Calculated properties

gaseous VCl3(NEt2)⁺, singlet, cation of: trichloro(diethylamido)vanadium | ωB97X-D3(BJ) (remark: the ion is at best metastable) | maximum Cl-V-N angle: 109 degrees